β-Si3N4(10-10), initially bare, with 2 N replaced by 3 O at 0.8 per nm², recoil ejection of SiO from the surface, 14.74 eV outward normal kick, whole SiO moiety with shared ligands, anchored by 3 Si-N and 1 O-Si bonds, Si 1.21 Å below the highest atom, 1.32 nm² cell, 0 K, 1 trajectory by r2SCAN molecular dynamics → SiO center-of-mass kinetic energy along the surface normal at 6.9 fs 11.73 eV, SiO center-of-mass kinetic energy along the surface normal at 15.03 fs 6.92 eV, SiO center-of-mass kinetic energy along the surface normal at 25.76 fs 3.43 eV, SiO center-of-mass kinetic energy along the surface normal at 41.68 fs 1.66 eV, SiO center-of-mass kinetic energy along the surface normal at 62.26 fs 1.11 eV, SiO center-of-mass kinetic energy along the surface normal at 84.2 fs 1.12 eV